HfSi2N4 (Pm), neutral N vacancy (site 2 of 8), 28-atom cell by rSCAN (remark: doubtful) → total spin magnetic moment of the cell 1 Bohr magnetons